[r²SCAN] Sr2ZnTeO6 (space group C2/m): electrons per atom (filled shells, O 2p) = 5.2, band centre from the valence band top (filled shells, O 2p) = -2.01 eV